| formula | case | functional | remark | result |
|---|---|---|---|---|
| Ru(acac)3 adsorbed on Ru(10-15) precovered with 5.9 CO per nm² | 1.69 nm² cell, acac: acetylacetonate | rev-vdW-DF2 | this method missed its lab check on clean surfaces | energy of adsorption (negative = exothermic) -4.14 eV; change in adsorption energy relative to the clean surface (positive = weaker binding) 1.46 eV |
| CH3CH2CHCH2/Ir(100) adsorption system | - | rev-vdW-DF2 | this method missed its lab check | energy of adsorption (negative = exothermic) -1.78 eV; formation energy ΔEf with respect to gaseous CH4 and H2 1.69 eV |
| RhCp(CO)2 adsorbed on Rh(211) precovered with 1.7 (Cp) per nm² | A = 1.78 nm² | r²SCAN+rVV10//rev-vdW-DF2 | the same calculation in rev-vdW-DF2 missed its lab check on clean surfaces; the layer rearranges into a higher form than its reference, and a lower one may exist; an adsorbate's ring lies on the surface, and has nearly left its metal; the search may have missed a lower arrangement of the layer; the slab's lower magnetic state isn't used | energy of adsorption (negative = exothermic) -4.79 eV |
| Al(CH3)3 adsorbed on Al-terminated RuAl(100) precovered with 3.1 (Cp) per nm² | 1.61 nm² cell | RPBE//rev-vdW-DF2 | the same calculation in rev-vdW-DF2 missed its lab check on clean surfaces | energy of adsorption (negative = exothermic) 0.12 eV |
| CH3NC(CH3)NCH2 on (010)-oriented NiSi with a mixed Ni/Si terminating layer (crystal axes chosen so that b < a < c) | - | optB88-vdW//rev-vdW-DF2 | the same calculation in rev-vdW-DF2 missed its lab check | energy of adsorption (negative = exothermic) -3.83 eV; E_f [CH4(g)/NH3(g)/H2(g) reference] 2.19 eV |
| bare Si(111)-(2×2) with adatoms and rest atoms, with adsorbed SiH2Cl2 | intact molecule, surface coverage 0.65 nm^-2 | rev-vdW-DF2//r²SCAN+rVV10 | the same calculation in r2SCAN+rVV10 missed its lab check; at best metastable, as a reacted form is lower in r2SCAN+rVV10 | adsorption energy, defined as E(adsorbate/surface) − E(surface) − E(free adsorbate) -0.41 eV |
| BF3 adsorbed on aminated monoclinic HfO2(001), with 3.8 bridging NH2 and 3.8 bridging OH per nm² | coverage 0.95 per nm², intact | ωB97M-V//r²SCAN+rVV10 | not checked against measurements; the surface is metastable, as it has a lower form | adsorption energy, defined as E(adsorbate/surface) − E(surface) − E(free adsorbate) -1.71 eV |
| SiCl3CH3 surface species on tetragonal MoSi2(110) with Mo and Si in the outermost layer | - | RPBE//rev-vdW-DF2 | the same calculation in rev-vdW-DF2 missed its lab check | energy of adsorption (negative = exothermic) -0.23 eV; E_f (vs. CH4(g), SiH4(g), HCl(g), H2(g)) -2.19 eV |
| WF6 on NH2/H-terminated AlN(10-10), one NH2 per top Al and one H per top N | intact molecule, surface coverage 1.08 nm^-2 | rev-vdW-DF2//r²SCAN+rVV10 | not checked against measurements; at best metastable, as a reacted form is lower in r2SCAN+rVV10; a bond of the surface opens | adsorption energy, defined as E(adsorbate/surface) − E(surface) − E(free adsorbate) -1.02 eV |
| Al(CH3)3 adsorbed on Al-terminated θ-CuAl2(001) precovered with 1.1 iPr-amd per nm² | 1.83 nm² cell, iPr-amd: N,N'-diisopropylacetamidinate | RPBE//rev-vdW-DF2 | the same calculation in rev-vdW-DF2 missed its lab check on clean surfaces | energy of adsorption (negative = exothermic) 0.29 eV |
| SiH3N(CH3)2 adsorbed on Ru/Si-terminated CsCl-type RuSi(110) precovered with 3.1 PF3 per nm² | 0.97 nm² cell | RPBE//rev-vdW-DF2 | the same calculation in rev-vdW-DF2 missed its lab check on clean surfaces | energy of adsorption (negative = exothermic) -0.17 eV |
| EtSH adsorbed on Ge(110), with one H on each top Ge atom | intact molecule, surface coverage 0.74 nm^-2 | r²SCAN+rVV10 | not checked against measurements | adsorption energy, defined as E(adsorbate/surface) − E(surface) − E(free adsorbate) -0.29 eV |
| HBr adsorbed on Mo(321) precovered with 6.3 Br per nm² | 1.11 nm² cell | RPBE//rev-vdW-DF2 | the same calculation in rev-vdW-DF2 missed its lab check on clean surfaces | energy of adsorption (negative = exothermic) 0.14 eV |